First-principles data

Calculations on the (10-11) surface plane of aluminum diboride [P6/mmm] (12.2 Å film) with r2SCAN yield a theoretical E_g of 0.0 eV. Experimentally, the (110) surface of GaAs (F-43m) has a surface energy of 0.86 J/m² (zinc-blende, (110) face). Calculations on the (110) surface plane of ZB gallium(III) arsenide (14.2 Å film) with LDA (remark: doubtful: it includes the strain energy of another functional's geometry) yield a surface formation energy of 0.8 J m-2. Calculations on the (010) surface plane of AuCuSn8 [C222] (5.8 Å film) with MACE-MPA-0 (machine-learned potential) yield a surface formation energy of 0.3 J m-2. With PBE+D3(BJ), we obtain for Hf2VS4Se2 [Cm] a mean layer spacing of 5.798 angstrom.